First-principles data

Crystal  Symmetry  Case  Theory  Remark  γ_surf [J/m^2]
IrRh2Co4  C2/m, #12  (100) surface, 4.2-Å-thick slab  r2SCAN  doubtful: it includes the strain energy of another functional's geometry  2.25